| Formula | System | Theory | Yttrium–sulfur distance (centre to ligand) [Å] | S-Y-S bond angle [deg] |
|---|---|---|---|---|
| gaseous Y(SH)2 | name: bis(sulfanyl)yttrium | ωB97X-D3(BJ) | 2.515 | 128 |